DFT results

We ran r2SCAN+rVV10 on a film of cubic LaAlO$_3$(110) (distorted by relaxation) on cubic Ir(110) (remark: an idealized interface; this method failed its lab check) and found that its relaxed-ion inverse interface capacitance is -0.6 m²/F and its relaxed-ion EOT penalty is -0.2 Å.
We ran r2SCAN+rVV10 on a film of cubic ZrO$_2$(110) (distorted by relaxation) on hexagonal Ti(0001) (remark: it rests on a soft mode; an idealized interface; this method failed its lab check) and found that its relaxed-ion inverse interface capacitance is -1.3 m²/F and its relaxed-ion EOT penalty is -0.4 Å.
When a film of orthorhombic SrZrO$_3$(010) on cubic RuAl(100) is calculated with r2SCAN+rVV10 (remark: it rests on a soft mode; an idealized interface; this method failed its lab check), the relaxed-ion inverse interface capacitance is -0.2 m²/F and the relaxed-ion EOT penalty is -0.1 Å.
When a film of cubic BaF$_2$(110) on rutile RuO$_2$(100) is calculated with r2SCAN+rVV10 (remark: an idealized interface; this method failed its lab check), the relaxed-ion inverse interface capacitance is -2.1 m²/F and the relaxed-ion EOT penalty is -0.7 Å.
We ran r2SCAN+rVV10 on a film of orthorhombic SrZrO$_3$(001) on fcc Ni(110) (remark: it rests on a soft mode; an idealized interface; this method failed its lab check) and found that its relaxed-ion inverse interface capacitance is -0.7 m²/F and its relaxed-ion EOT penalty is -0.2 Å.
We ran r2SCAN+rVV10 on Fm-3m ZrO2(111), distorted by relaxation, on P-6m2 WN(0001) (remark: it rests on a soft mode; an idealized interface; this method failed its lab check) and found that its relaxed-ion inverse interface capacitance is -0.4 m²/F and its relaxed-ion EOT penalty is -0.1 Å.
We ran r2SCAN+rVV10 on a film of trigonal Mg(OH)$_2$(0001) on cubic TiN(100) (remark: an idealized interface; this method failed its lab check) and found that its relaxed-ion inverse interface capacitance is -4.1 m²/F and its relaxed-ion EOT penalty is -1.4 Å.
When a film of trigonal La$_2$O$_3$(0001) on hexagonal WN(10-10) is calculated with r2SCAN+rVV10 (remark: an idealized interface; this method failed its lab check), the relaxed-ion inverse interface capacitance is -0.7 m²/F and the relaxed-ion EOT penalty is -0.2 Å.
When a film of ferroelectric orthorhombic ZrO$_2$(100) on cubic TaC(100) is calculated with r2SCAN+rVV10 (remark: an idealized interface; this method failed its lab check), the relaxed-ion inverse interface capacitance is 0.1 m²/F and the relaxed-ion EOT penalty is 0.0 Å.
When a film of orthorhombic AlGaN$_2$(010) on hexagonal Ti(10-11), which rearranged is calculated with r2SCAN+rVV10 (remark: an idealized interface; this method failed its lab check), the relaxed-ion inverse interface capacitance is -0.6 m²/F and the relaxed-ion EOT penalty is -0.2 Å.
We ran r2SCAN+rVV10 on a film of rhombohedral AlF$_3$(10-14) on cubic FeCo(110) (remark: an idealized interface; this method failed its lab check) and found that its relaxed-ion inverse interface capacitance is -4.9 m²/F and its relaxed-ion EOT penalty is -1.7 Å.
When a film of hexagonal BeO(11-20) on hexagonal WC(10-10) is calculated with r2SCAN+rVV10 (remark: an idealized interface; this method failed its lab check), the relaxed-ion inverse interface capacitance is -1.0 m²/F and the relaxed-ion EOT penalty is -0.4 Å.
When a film of cubic CaF$_2$(110) on α-W(110) is calculated with r2SCAN+rVV10 (remark: an idealized interface; this method failed its lab check), the relaxed-ion inverse interface capacitance is -1.2 m²/F and the relaxed-ion EOT penalty is -0.4 Å.
When a film of ferroelectric orthorhombic HfO$_2$(110) on cubic Fe(110) is calculated with r2SCAN+rVV10 (remark: an idealized interface; this method failed its lab check), the relaxed-ion inverse interface capacitance is -0.1 m²/F and the relaxed-ion EOT penalty is 0.0 Å.
We ran r2SCAN+rVV10 on a film of tetragonal LaOCl(001) on hexagonal MoN(10-10) (remark: an idealized interface; this method failed its lab check) and found that its relaxed-ion inverse interface capacitance is -0.5 m²/F and its relaxed-ion EOT penalty is -0.2 Å.
When a film of orthorhombic AlGaN$_2$(010) on cubic TiN(100) is calculated with r2SCAN+rVV10 (remark: an idealized interface; this method failed its lab check), the relaxed-ion inverse interface capacitance is -1.7 m²/F and the relaxed-ion EOT penalty is -0.6 Å.
When a film of orthorhombic AlGaN$_2$(110) on cubic Fe(110) is calculated with r2SCAN+rVV10 (remark: an idealized interface; this method failed its lab check), the relaxed-ion inverse interface capacitance is -1.3 m²/F and the relaxed-ion EOT penalty is -0.4 Å.
We ran r2SCAN+rVV10 on a film of trigonal SiO$_2$(10-10) on hexagonal MoN(11-20) (remark: an idealized interface; this method failed its lab check) and found that its relaxed-ion inverse interface capacitance is -1.0 m²/F and its relaxed-ion EOT penalty is -0.3 Å.
When a film of orthorhombic ScAlN$_2$(110) on fcc Pd(110) is calculated with r2SCAN+rVV10 (remark: an idealized interface; this method failed its lab check), the relaxed-ion inverse interface capacitance is -0.6 m²/F and the relaxed-ion EOT penalty is -0.2 Å.
When a film of hexagonal AlN(10-10) on hexagonal Co(10-11) is calculated with r2SCAN+rVV10 (remark: an idealized interface; this method failed its lab check), the relaxed-ion inverse interface capacitance is -1.2 m²/F and the relaxed-ion EOT penalty is -0.4 Å.
When a film of SiO$_2$ on Ge$_{0.25}$Si$_{0.75}$(001) is calculated with r2SCAN+rVV10 (remark: an idealized interface; not checked against measurements), the relaxed-ion inverse interface capacitance is 2.8 m²/F and the relaxed-ion EOT penalty is 1.0 Å.
We ran r2SCAN+rVV10 on a film of perovskite LaLuO$_3$(100) on cubic FeCo(110) (remark: an idealized interface; this method failed its lab check) and found that its relaxed-ion inverse interface capacitance is -1.5 m²/F and its relaxed-ion EOT penalty is -0.5 Å.
When a film of cubic CaF$_2$(110) on cubic FeCo(110) is calculated with r2SCAN+rVV10 (remark: an idealized interface; this method failed its lab check), the relaxed-ion inverse interface capacitance is -1.9 m²/F and the relaxed-ion EOT penalty is -0.7 Å.
We ran r2SCAN+rVV10 on a film of rock-salt MgO(100) on hexagonal Co(0001) (remark: an idealized interface; this method failed its lab check) and found that its relaxed-ion inverse interface capacitance is -1.5 m²/F and its relaxed-ion EOT penalty is -0.5 Å.
We ran r2SCAN+rVV10 on a film of cubic BaF$_2$(111) on cubic RuAl(111) (remark: an idealized interface; this method failed its lab check) and found that its relaxed-ion inverse interface capacitance is -1.0 m²/F and its relaxed-ion EOT penalty is -0.3 Å.
We ran r2SCAN+rVV10 on a film of X$_1$-La$_2$SiO$_5$(100) on fcc Cu(110) (remark: an idealized interface; this method failed its lab check) and found that its relaxed-ion inverse interface capacitance is 0.4 m²/F and its relaxed-ion EOT penalty is 0.2 Å.
We ran r2SCAN+rVV10 on a film of cubic BaF$_2$(111) on fcc Pd(111) (remark: an idealized interface; this method failed its lab check) and found that its relaxed-ion inverse interface capacitance is -0.7 m²/F and its relaxed-ion EOT penalty is -0.2 Å.
When a film of ferroelectric orthorhombic HfO$_2$(210) on hexagonal WN(0001) is calculated with r2SCAN+rVV10 (remark: an idealized interface; this method failed its lab check), the relaxed-ion inverse interface capacitance is -1.5 m²/F and the relaxed-ion EOT penalty is -0.5 Å.
We ran r2SCAN+rVV10 on a film of orthorhombic AlGaN$_2$(010) on cubic TaC(100) (remark: carriers leaked into the film; an idealized interface; this method failed its lab check) and found that its relaxed-ion inverse interface capacitance is -1.7 m²/F and its relaxed-ion EOT penalty is -0.6 Å.
We ran r2SCAN+rVV10 on a film of hexagonal BeO(11-20) on cubic HfN(100) (remark: an idealized interface; this method failed its lab check) and found that its relaxed-ion inverse interface capacitance is 0.5 m²/F and its relaxed-ion EOT penalty is 0.2 Å.
When a film of rhombohedral Ga$_2$O$_3$(0001) on fcc Au(111) is calculated with r2SCAN+rVV10 (remark: an idealized interface; this method failed its lab check), the relaxed-ion inverse interface capacitance is -1.3 m²/F and the relaxed-ion EOT penalty is -0.4 Å.
When a film of trigonal La$_2$O$_3$(0001) on monolayer MoTe$_2$ is calculated with r2SCAN+rVV10 (remark: an idealized interface; this method failed its lab check), the relaxed-ion inverse interface capacitance is 4.6 m²/F and the relaxed-ion EOT penalty is 1.6 Å.